First-principles data

Ag6 Ba2 Pb1 Sn1 (Amm2, No. 38)
functional: r2SCAN meta-GGA
density: 7.828 g cm⁻³
average nearest-neighbor distance: 2.926 Å
cell length a: 6.912 Å
b lattice parameter: 7.108 Å
lattice parameter c: 10.78 Å
mean nearest-neighbour (NN) distance of tin for a coordination number of 5: 2.745 Å